Computed values

beta-Ga₂O₃, Be_Ga-Fe_Ga associate, charge -1, spin 5/2, on the Ga site with 4 O at a mean 1.84 Å and the Ga site with 6 O at a mean 2.00 Å, about C1 symmetry, nucleus: O with 1 Be at 1.69 Å, 1 Fe at 1.91 Å and 1 Ga at 1.93 Å, 1.91 Å from the atom with the most spin
functional: hybrid DFT (HSE06)
¹⁷O A_iso: -12.7 MHz
A_dip(¹⁷O) (A∥ = A_iso + 2A_dip): -2.54 MHz
e²qQ/h for ¹⁷O: 3.45 MHz
EFG asymmetry (Vxx − Vyy)/Vzz: 0.53
integrated spin magnetization in the atom's Voronoi volume: 0.197 electrons
s-orbital spin population in the atom's PAW sphere: 0.008 electrons

HfZrO4 (Pc), Al on Hf's site next to La on Zr's site, polar orthorhombic phase, Hf and Zr in alternate (001) planes, charge -1, spin 1/2, about C1 symmetry, nucleus: O with 2 Zr at 2.05 to 2.16 Å and 1 Hf at 2.12 Å, 4.57 Å from the atom with the most spin
functional: DD-PBE0 on HSE06 geometries
remark: this charge is never the stable one
¹⁷O A_iso: -2.23 MHz
A_dip(¹⁷O) (A∥ = A_iso + 2A_dip): -2.94 MHz
e²qQ/h for ¹⁷O: 1.64 MHz
integrated spin magnetization in the atom's Voronoi volume: 0.015 electrons

monoclinic ZrO₂ (P2₁/c, No. 14), Ta_Zr-Oᵢ associate, charge 0, spin 1/2, about C1 symmetry, nucleus: O with 2 O at 2.03 to 2.30 Å and 3 Zr at 2.11 to 2.38 Å, part of the defect and with the most spin
functional: PBEsol on HSE06 geometries
remark: this charge is never the stable one
¹⁷O A_iso: -38.5 MHz
A_dip(¹⁷O) (A∥ = A_iso + 2A_dip): -82.4 MHz
e²qQ/h for ¹⁷O: -6.78 MHz
integrated spin magnetization in the atom's Voronoi volume: 0.522 electrons

HfSiO4 (I41/amd), Al on Si's site next to Si on Hf's site, charge -2, spin 1/2, about C1 symmetry, nucleus: O with 2 Si at 1.65 to 1.76 Å and 1 Hf at 2.35 Å, 1.76 Å from the atom with the most spin
functional: DD-PBE0 on HSE06 geometries
¹⁷O A_iso: -87.1 MHz
A_dip(¹⁷O) (A∥ = A_iso + 2A_dip): -7.76 MHz
e²qQ/h for ¹⁷O: -4.81 MHz
integrated spin magnetization in the atom's Voronoi volume: 0.052 electrons